Calculated properties

Q: What does RPBE at r2SCAN's lattice give for the complex formed by the oxygen vacancy and a carbon atom occupying an oxygen lattice site in monoclinic HfO2 (defect charge +4, O_4c and O_3c sites, C1 point symmetry)?
A: The average C–O bond length over 2 bonds to the defect C is 1.504 Å.